Computed values

Task: estimate the r²SCAN+rVV10 result for aluminum yttrium strontium oxynitride glass (Al₀.₅₄Y₀.₃₂Sr₀.₁₄O₁.₁₈₇N₀.₁₆₂) (remark: a learned potential made the glass).
Answer: density 4.06 g/cm³

Q: What does r²SCAN+rVV10 give for Ta₀.₃₉Si₀.₃₇Hf₀.₂₄O₂.₂ glass (remark: a learned potential made the glass)?
A: The density is 5.755 g/cm³, the Young's modulus is 76.997 GPa, the mean coordination of the cations is 5.011, the mean bond length is 1.882 Å and the formation energy is -3.131 eV/atom.

Q: What does r²SCAN+rVV10 give for S₀.₄₁Ge₀.₃₁In₀.₁₈Te₀.₁ glass (remark: a learned potential made the glass)?
A: The density is 4.537 g/cm³, the Young's modulus is 36.591 GPa, the mean coordination is 3.227, the mean bond length is 2.542 Å and the formation energy is -0.277 eV/atom.

Task: estimate the r²SCAN result for Fe₀.₇₁B₀.₂₂W₀.₀₇ glass (remark: a learned potential made the glass).
Answer: density 8.508 g/cm³, mean coordination 12.215, mean bond length 2.488 Å and formation energy 0.053 eV/atom